## AlInP2Se8 (space group P222, No. 16)
r2SCAN+rVV10 results
ΔE_hull: 81 meV/atom
atomisation energy per atom: 3.27 eV atom⁻¹
density: 3.86 g cm⁻³

## Si7C (space group P-43m)
r²SCAN results
interband part of Im ε(ω) at a photon energy of 3 eV: 5.8
interband part of Im ε(ω) at a photon energy of 5 eV: 19

## VTiTlCl6 (space group C2/c, No. 15)
HSE results
calculated E_g^dir: 2.25 eV
calculated E_gap with SO coupling: 2.22 eV

## PuCe3O8 (space group Cmmm, No. 65)
r2SCAN shifted to the HSE06 gap results
calculated optical absorption onset relative to E_g: 0.25 eV
energy at which direct absorption first reaches 10 per micrometre: 3.12 eV
direct-transition absorption coefficient α(589 nm): 0.00 per μm
ideal solar conversion efficiency of a 0.5 micron thick PV cell without phonon-assisted absorption: 5.9 %

## Ag2BaSe2 (space group C2/c, No. 15)
r2SCAN+rVV10 shifted to the HSE06 gap results
refractive index at 589 nm in a direction 35° from the a axis: 2.67
n (E ∥ b, λ = 589 nm): 2.80
principal index of refraction at λ = 589 nm with vibration direction 42° from c: 2.99

## Sn2Ca6NCl (space group Fm-3m, No. 225)
r2SCAN+rVV10 shifted to the HSE06 gap results
direct-transition absorption coefficient α(589 nm): 31 per μm
ideal solar conversion efficiency of a 0.5 micron thick PV cell without phonon-assisted absorption: 15.0 %

## In3MgSr2 (space group Cm, No. 8)
r²SCAN results
intensity reflection coefficient at 450 nm: 60 %
intensity reflection coefficient at 550 nm: 60 %
intensity reflection coefficient at 633 nm: 61 %
intensity reflection coefficient at 650 nm: 62 %

## Sn5Pt (space group I4/mcm, No. 140)
r²SCAN results
Fermi-level DOS projected onto Pt 5d orbitals (per eV per Pt atom): 0.26
Fermi-level DOS projected onto Sn 5s orbitals (per eV per Sn atom): 0.099
Fermi-level DOS projected onto Sn 5p orbitals (per eV per Sn atom): 0.43